Calculated properties

We ran HSE06 on r2SCAN geometries on an O atom (bonded to 2 In and 3 Zn; 3.71 Å from the defect) at an O vacancy (charge +2; the missing O was bonded to 1 In and 3 Zn; nearest metals Zn at 2.2 Å, Zn at 2.4 Å, Zn at 2.4 Å, In at 2.6 Å and Zn at 3.1 Å) in amorphous indium zinc oxide with an atomic In:Zn ratio of 1:3 (remark: such values missed their lab check; a learned potential made the glass) and found that its ¹⁷O quadrupole coupling C_Q (eQV_zz/h) is -1.34 MHz.
We ran HSE06 on r2SCAN geometries on an O atom (bonded to 2 Ga and 2 Zn; 2.86 Å from the defect) at an O vacancy holding one H (charge -1; as H on metal; the missing O was bonded to 1 In and 2 Ga; nearest metals Ga at 1.9 Å, In at 2.0 Å, Ga at 2.5 Å, Zn at 2.7 Å and In at 3.1 Å) in amorphous In-Ga-Zn oxide (In:Ga:Zn = 1:2:1) (remark: such values missed their lab check; a learned potential made the glass; metals trap two of the electrons, and in HSE06 such forms are almost never as stable as charge +1; includes a lasting rearrangement of the glass) and found that its ¹⁷O quadrupole coupling C_Q (eQV_zz/h) is -1.34 MHz.
When an O atom (bonded to 2 In and 2 Ga; to 3 In and 1 Ga without the defect; 2.98 Å from the defect) at an O vacancy with one H 2.9 Å away (charge -1; as H on metal; the missing O was bonded to 2 In and 2 Ga; the metals nearest to the vacant site are Zn at 0.9 Å, In at 2.2 Å, In at 2.4 Å, Ga at 2.6 Å and Zn at 3.4 Å) in non-crystalline In–Ga–Zn oxide with [In]:[Ga]:[Zn] = 2:3:1 is calculated with r2SCAN meta-GGA (remark: such values missed their lab check; a learned potential made the glass; metals trap two of the electrons, and in HSE06 such forms are almost never as stable as charge +1), the ¹⁷O quadrupole coupling C_Q (eQV_zz/h) is 2.70 MHz and the asymmetry parameter η of the electric field gradient tensor is 0.18.
We ran HSE06 on r2SCAN geometries on an O atom (bonded to 1 In and 3 Zn; 2.94 Å from the defect) at an O vacancy holding one H (charge -1; as H on metal; the missing O was bonded to 3 In; nearest metals In at 2.1 Å, In at 2.2 Å, In at 2.3 Å, Zn at 3.1 Å and Zn at 3.2 Å) in amorphous indium zinc oxide with an atomic In:Zn ratio of 1:1 (remark: such values missed their lab check; a learned potential made the glass; it may ionize in a larger cell; metals trap two of the electrons, and in HSE06 such forms are almost never as stable as charge +1; the sign means little, as η is near 1) and found that its ¹⁷O quadrupole coupling C_Q (eQV_zz/h) is 1.59 MHz.
We ran r2SCAN with semicore states on an O atom (bonded to 2 In, 1 Ga and 1 Zn at 1.97 to 2.18 Å) in non-crystalline In–Ga–Zn oxide with [In]:[Ga]:[Zn] = 3:2:1 (pristine, quenched model 5) (remark: such values missed their lab check; a learned potential made the glass) and found that its ¹⁷O quadrupole coupling C_Q (eQV_zz/h) is -2.19 MHz.
When an O atom (bonded to 4 Zn; 3.10 Å from the defect) at interstitial H (charge +1; as a hydroxyl; nearest metals Zn at 2.4 Å, Zn at 2.5 Å, Zn at 2.6 Å, Zn at 2.6 Å and Ga at 2.8 Å) in amorphous Ga-Zn oxide (Ga:Zn = 1:5) is calculated with HSE06 on r2SCAN geometries (remark: such values missed their lab check; a learned potential made the glass), the ¹⁷O quadrupole coupling C_Q (eQV_zz/h) is -2.05 MHz.
When an O atom (bonded to 1 In and 2 Ga at 1.82 to 2.33 Å) in amorphous In-Ga oxide (In:Ga = 1:2) (defect-free, quenched sample 8) is calculated with r2SCAN with semicore states (remark: such values missed their lab check; a learned potential made the glass), the ¹⁷O quadrupole coupling C_Q (eQV_zz/h) is 6.08 MHz.
When an O atom (bonded to 3 Ga at 1.85 to 1.91 Å) (the lower in coupling of 2 such) in amorphous Ga-Zn oxide (Ga:Zn = 5:1) (defect-free, quenched sample 6) is calculated with LAK on r2SCAN geometries (remark: such values missed their lab check; a learned potential made the glass), the ¹⁷O quadrupole coupling C_Q (eQV_zz/h) is 5.35 MHz.
We ran LAK on r2SCAN geometries on an O atom (bonded to 2 Ga and 2 Zn; 2.93 Å from the defect) at an O vacancy with one H 2.2 Å away (charge -1; as H on metal; the missing O was bonded to 3 In and 1 Ga; the metals nearest to the vacant site are Ga at 1.6 Å, In at 2.2 Å, In at 2.5 Å, In at 2.5 Å and Ga at 3.4 Å) in non-crystalline In–Ga–Zn oxide with [In]:[Ga]:[Zn] = 2:1:2 (remark: such values missed their lab check; a learned potential made the glass; it may ionize in a larger cell; metals trap two of the electrons, and in HSE06 such forms are almost never as stable as charge +1) and found that its ¹⁷O quadrupole coupling C_Q (eQV_zz/h) is 2.59 MHz.
When an O atom (bonded to 2 In and 2 Ga; 2.66 Å from the defect) at interstitial H (charge -1; as a hydroxyl; nearest metals Zn at 2.4 Å, In at 2.6 Å, In at 2.7 Å, In at 3.0 Å and In at 3.3 Å) in non-crystalline In–Ga–Zn oxide with [In]:[Ga]:[Zn] = 4:1:1 is calculated with LAK on r2SCAN geometries (remark: such values missed their lab check; a learned potential made the glass; metals trap two of the electrons, and in HSE06 such forms are almost never as stable as charge +1; includes a lasting rearrangement of the glass), the ¹⁷O quadrupole coupling C_Q (eQV_zz/h) is 1.76 MHz.
We ran r2SCAN meta-GGA on an O atom (bonded to 1 In, 1 Ga and 1 Zn; 3.18 Å from the defect) at an O vacancy holding one H (charge -1; as H on metal; the missing O was bonded to 1 Ga and 3 Zn; nearest metals Zn at 1.5 Å, Ga at 1.7 Å, Zn at 2.0 Å, Zn at 2.3 Å and Ga at 3.4 Å) in amorphous In-Ga-Zn oxide (In:Ga:Zn = 1:3:6) (remark: such values missed their lab check; a learned potential made the glass; metals trap two of the electrons, and in HSE06 such forms are almost never as stable as charge +1) and found that its ¹⁷O quadrupole coupling C_Q (eQV_zz/h) is 5.49 MHz and its asymmetry parameter η of the electric field gradient tensor is 0.31.
When an O atom (bonded to 1 In, 1 Ga and 2 Zn; 2.85 Å from the defect) at an O vacancy holding two H (charge +2; as one H on metal and a hydroxyl; the missing O was bonded to 1 Ga and 3 Zn; nearest metals Zn at 1.8 Å, Zn at 1.9 Å, Ga at 2.2 Å, Zn at 2.9 Å and Ga at 3.3 Å) in non-crystalline In–Ga–Zn oxide with [In]:[Ga]:[Zn] = 1:3:2 is calculated with r2SCAN meta-GGA (remark: such values missed their lab check; a learned potential made the glass), the ¹⁷O quadrupole coupling C_Q (eQV_zz/h) is -1.48 MHz and the asymmetry parameter η of the electric field gradient tensor is 0.40.